Simulation summary

Calculations on a Hg substitutional on Sb (HgSb) in a sheet of ScSbSeTe2 (site fraction 1/7) with r2SCAN meta-GGA (remark: doubtful) yield an electron work function of 5.17 eV.
With DFT (PBE), we obtain for GaAl3N3P [P3m1, #156] a near-Fermi-level density of states (DOS, window half-width ≈ 0.4 eV) of 0.064 states/eV per atom.